LDA+U gives dittmarite-type KH₂MnPO₅ (remark: not the ground state) a net magnetization of 0.50 μB/atom.

GGA-PBEsol gives the (11-20) surface of Ru3RhCo3 (R3m) (6.5 Å film) a net magnetization of 0.65 μB/atom.

DFT-LDA gives CoNi₄Ag₃ (No. 65) a net magnetization of 0.45 μB/atom.

GGA-PBEsol predicts that the (001) face of Hf₆Fe₅Co (No. 71) (19.8 Å film) has a net magnetization of 0.10 μB/atom.

r2SCAN meta-GGA gives a (110)-oriented film of Zr₈Sn (about 14 Å thick ({100} on the underlying cubic axes), with Ti for the outermost Zr) a net magnetization of 0.64 μB/atom.

rVV10+U gives NdBr₃ (No. 63) a net magnetization of 0.75 μB/atom.

GGA-PBEsol gives the (001) face of Na₂Li₂IrO₄ (No. 12) (6.0 Å film) a net magnetization of 0.11 μB/atom.

r2SCAN meta-GGA predicts that the (110) face of Mn₃Co₅Ni₂ (No. 123) (6.9 Å film) (remark: not the ground state) has a net magnetization of 2.21 μB/atom.

DFT-LDA predicts that the (100) face of Cu₂Ru₃O₈ (No. 12) (14.1 Å film) has a net magnetization of 0.08 μB/atom.

r2SCAN+SOC gives FeNi₅P (No. 123) a net magnetization of 0.72 μB/atom.

r2SCAN+D3(BJ) predicts that an isolated sheet of VSe₂ (No. 64) (4 layers) has a net magnetization of 0.33 μB/atom.

LDA+U+SOC predicts that PuI3 (Cmcm) (remark: doubtful: differences from other cells or methods may come from unequal k-meshes, smearings or other settings) has a net magnetization of 1.14 μB/atom.

HSE06+D3(BJ) predicts that an isolated sheet of Li₂RuBr₆ (No. 162) (2 layers) has a net magnetization of 0.22 μB/atom.

GGA-PBEsol predicts that the (100) surface of Sc4FeRh3 (I4/mmm) (6.7 Å film) has a net magnetization of 0.16 μB/atom.

GGA-PBEsol gives the (101̄0) face of PtNi₃ (No. 166) (6.8 Å film) a net magnetization of 0.62 μB/atom.

HSE06 hybrid DFT gives the (110) face of MnRhTe (No. 216) (4.3 Å film) a net magnetization of 1.36 μB/atom.

HISS gives the (101̄0) face of Rb₂LiCrI₆ (No. 164) (20.5 Å film) a net magnetization of 0.30 μB/atom.

HSE06 hybrid DFT predicts that a (010)-oriented film of Fe₂P₂O₇ (about 12 Å thick) has a net magnetization of 0.73 μB/atom.

HSE06 hybrid DFT predicts that SrVAlS4 (P4/nbm) has a net magnetization of 0.29 μB/atom.

GGA-PBEsol predicts that the (110) face of IrCoGe₂ (No. 123) (8.2 Å film) has a net magnetization of 0.00 μB/atom.

HSE06 hybrid DFT gives H₄MnSOCl₂ (No. 5) a net magnetization of 0.56 μB/atom.

r2SCAN meta-GGA predicts that the (100) face of ThCr2Si2-type RbCo₂Se₂ (No. 139) (7.6 Å film) has a net magnetization of 0.96 μB/atom.

r2SCAN meta-GGA gives MnCoO₄ (No. 12) a net magnetization of 0.67 μB/atom.

WC gives the (0001) face of rhombohedral EuOF (12.8 Å film) a net magnetization of 2.00 μB/atom.